We ran optB88-vdW on InGaS2 (space group #186) and found that its E_form is -0.72 eV per atom.

When Ta3Nb3CN5 (space group #8) is calculated with DFT-PBE (remark: doubtful: it includes the strain energy of another functional's geometry), the E_form is -1.19 eV per atom.

We ran revPBE on Sn3C2Ge (space group #119) and found that its E_form is 0.66 eV per atom.

We ran MACE-MPA-0 (machine-learned potential) on Sn2SiGeSe8 (space group Imm2) and found that its E_form is -0.07 eV per atom.

When Sc5GaN6 (space group #12) is calculated with PET-MAD-S 1.6+D3(BJ) (machine-learned potential), the E_form is -1.95 eV per atom.

We ran PW91 on KTa3O8 (space group #59) (remark: doubtful: it includes the strain energy of another functional's geometry) and found that its E_form is -2.81 eV per atom.

When InGa4P2Sb3 (space group R3m) is calculated with DFT-r2SCAN (remark: doubtful: it includes the strain energy of another functional's geometry), the E_form is -0.27 eV per atom.

We ran DFT (LDA) on La2GaAlO6 (space group #12) and found that its E_form is -3.45 eV per atom.